Calculated properties

| Formula | System | Theory | Remark | Quadrupole coupling C_Q of ¹⁷O [MHz] |
|---|---|---|---|---|
| amorphous InGaZnO4 of low density (4.75 g/cm³) | O atom (bonded to 3 In at 2.04 to 2.13 Å), defect-free, quenched sample 1 | r2SCAN with semicore states | such values missed their lab check; a learned potential made the glass | 5.55 |